Calculated properties

[PBEsol] 33R-silicon carbide, (11-20) in-plane biaxial strain of -1%: out-of-plane strain ε_⊥ for the (11-20) orientation = 0.377 %
[r2SCAN] BaCu2MgP2 [P-3m1, #164], (11-20) in-plane biaxial strain of +1%: out-of-plane strain ε_⊥ for the (11-20) orientation = -0.525 %
[HSE06] H6Mg2Sr [P-31m, #162], (11-20) in-plane biaxial strain of -0.75%: out-of-plane strain ε_⊥ for the (11-20) orientation = 0.553 %
[r2SCAN] BIn3N3P [P3m1, #156], (11-20) in-plane biaxial strain of -2%: out-of-plane strain ε_⊥ for the (11-20) orientation = 1.666 %
[r2SCAN] Ag3CuTi2 [P-6m2, #187], (11-20) in-plane biaxial strain of -0.75%: out-of-plane strain ε_⊥ for the (11-20) orientation = 0.611 %
[r2SCAN] WC-type molybdenum phosphide, (11-20) in-plane biaxial strain of -1.5%: out-of-plane strain ε_⊥ for the (11-20) orientation = 1.231 %
[r2SCAN] CNNb2Ta2 [P3m1, #156], (11-20) in-plane biaxial strain of +1%: out-of-plane strain ε_⊥ for the (11-20) orientation = -0.698 %
[HSE06] Na2ThAs2 [P-3m1], +2.4% biaxial strain in the (11-20) plane: out-of-plane strain ε_⊥ for the (11-20) orientation = -1.212 %
[HSE06] wurtzite zinc telluride [P6_3mc, #186], (11-20) in-plane biaxial strain of +3%: out-of-plane strain ε_⊥ for the (11-20) orientation = -1.868 %
[r2SCAN] CoLa2Sn [R3m, #160], (11-20) in-plane biaxial strain of +1.6%: out-of-plane strain ε_⊥ for the (11-20) orientation = -1.328 %
[HSE06] ordered Cd0.25Zn0.75Se [R3m, #160], (11-20) in-plane biaxial strain of -2.4%: out-of-plane strain ε_⊥ for the (11-20) orientation = 2.084 %
[r2SCAN] IO6PtRb [P312, #149], (11-20) in-plane biaxial strain of -1.6%: out-of-plane strain ε_⊥ for the (11-20) orientation = 1.084 %
[r2SCAN] AuCoCu [P3m1, #156], (11-20) in-plane biaxial strain of +3%: out-of-plane strain ε_⊥ for the (11-20) orientation = -2.371 %
[r2SCAN] Hg4Se2Te5Zn3 [R3m, #160], (11-20) in-plane biaxial strain of +1.6%: out-of-plane strain ε_⊥ for the (11-20) orientation = -1.428 %
[r2SCAN] AlAs2Ga3P2 [R3m, #160], (11-20) in-plane biaxial strain of +3%: out-of-plane strain ε_⊥ for the (11-20) orientation = -1.358 %
[r2SCAN] Sn7Si [R3m], +0.75% biaxial strain in the (11-20) plane: out-of-plane strain ε_⊥ for the (11-20) orientation = -0.445 %